Calculated properties

Crystal  Symmetry  System  Method  ¹³C isotropic hyperfine parameter a_iso [MHz]  Axial component b of the carbon-13 hyperfine tensor (A∥ = a + 2b) [MHz]  Atomic spin population (Voronoi partitioning) [electrons]
cubic diamond (carbon)  -  titanium substitutional, charge +1, spin 1/2, about C1 symmetry, nucleus: C with 3 C at 1.46 to 1.53 Å and 1 Ti at 1.81 Å, 1.81 Å from the atom with the most spin, the lower in isotropic coupling's size of 2 such  PBEsol on HSE06 geometries  5.63  11.5  0.088
4H-SiC  P63mc  B on Si's site next to Sc on Si's site, 4H polytype, charge -1, spin 1/2, on the hexagonal site of Si and the quasi-cubic site of Si, about Cs symmetry, nucleus: C with 4 Si at 1.87 to 1.90 Å, 2.81 Å from the atom with the most spin, mean of 2 alike  DD-PBE0 on HSE06 geometries  15.8  5.58  0.050